Crystal, Symmetry, System, Functional, Remark, Result
AgAuZnSiTe₄, I4̄, -, r²SCAN, -, V/N 29.5 Å^3/atom
Pd₂PtAl₂, C2, -, GGA-PBEsol, -, electronic DOS in a window of about ±0.2 eV centered on the Fermi energy 0.209 states/eV per atom
HfNbS4, P-3m1, "+2.4% uniaxial strain along [1-100], other dimensions held", SCAN, -, calculated band gap Eg 0.00 eV
K2CdSiTe4, Fmm2, +0.75% biaxial strain in the (010) plane, HSE, -, V/N 34.2 Å^3/atom
Ge₇Si, P4̄m2, "-2.4% (001) biaxial strain, out-of-plane dimension fixed", GW (G0W0@PBE), -, calculated minimum direct band gap 0.950 eV
BaVCoP₂, I4̄m2, at the lattice parameters of SrVCoP₂, GGA-PBEsol, -, magnetization M 0.06 μ_B/atom
RuCu₂, Cmcm, -, GGA-PBEsol, -, V/N 12.2 Å^3/atom
C₆H₆BrN, P2₁/m, at 3 gigapascals, LDA, doubtful, orientationally averaged effective hole mass (harmonic average) 3.067 m₀
RbTaI6, R-3m, -, HSE, -, calculated minimum direct band gap 2.065 eV; orientationally averaged effective hole mass (harmonic average) 1.438 m₀
Mn₂Ag₂AsS₆, C2/c, -, MACE-MPA-0 (machine-learned potential), -, heat of formation -0.30 eV atom⁻¹
La2Si2O7, C2/m, -, r²SCAN, -, Si-site bond length averaged over the 4 nearest neighbours 1.637 Å
InAl2GaAs2Bi2, Cm, -, PET-MAD-S 1.6 (machine-learned potential), -, GH 27.07 GPa; isotropic Young's modulus in the Voigt–Reuss–Hill (VRH) scheme 68.97 GPa; Poisson's ratio (Voigt–Reuss–Hill average) 0.274; polycrystalline longitudinal sound velocity 3.857 km/s; polycrystalline transverse sound velocity 2.153 km/s; Debye temperature (elastic) 233.2 K
CuSnO2, C2/m, -, GW (G0W0@r2SCAN), -, calculated band gap Eg 2.34 eV
Ba₂GeTe₄, P2₁/m, -, GGA-PBEsol, -, V/N 36.5 Å^3/atom
HfTiGe, P4/nmm, (110)-plane biaxial strain: +2%, r²SCAN, -, lattice parameter a 3.810 Å; c-axis lattice parameter 7.490 Å; density ρ 9.136 g/cm^3; average nearest-neighbour interatomic distance 2.712 Å; minimum first-shell distance around Hf 2.751 Å; d_max from Hf to its first coordination shell 2.838 Å
C15 HfFe₂, Fd3̄m, -, v2-sregTM, -, electronic DOS in a window of about ±0.2 eV centered on the Fermi energy 0.594 states/eV per atom; spin polarization P close to the Fermi level 2.22 %; maximum local spin moment 2.028 μB
La₄AsS₇, P4̄m2, -, SG4, -, heat of formation -1.77 eV atom⁻¹
Cu₂HgZrS₂Te₂, C2, uniaxially strained by -0.75% along [001], GGA-PBEsol, doubtful: the gap is so narrow that the bands may be inverted, orientationally averaged effective hole mass (harmonic average) 0.531 m₀
CsRb₃Gd₄S₈, R3̄m, -, r²SCAN, -, orientationally averaged effective hole mass (harmonic average) 0.549 m₀; GH 27.00 GPa; isotropic Young's modulus in the Voigt–Reuss–Hill (VRH) scheme 67.34 GPa; elastic modulus C11 86.25 GPa; elastic modulus C12 24.03 GPa; elastic modulus C13 24.83 GPa
RuFeP2, P21/m, -, PET-OMat-S (machine-learned potential), -, bulk modulus B0 201 GPa
defect chalcopyrite CdAl₂Te₄, -, -, GGA-PBEsol, -, orientationally averaged effective hole mass (harmonic average) 0.280 m₀
Nb₂MoO₆, P3, -, r2SCAN-L, doubtful: it includes the strain energy of another functional's geometry, "E − E(P3̄1m order, 67% unlike pairs) -52.30 meV atom⁻¹"
C₃₁H₁₉N₃, Cc, (001)-plane biaxial strain: -1.5%, rVV10, -, d_max from N to its first coordination shell 1.418 Å; (001) out-of-plane strain 2.337 %
W₃GaC₂, P6₃/mmc, -, HSEsol, -, electronic DOS in a window of about ±0.4 eV centered on the Fermi energy 0.474 states/eV per atom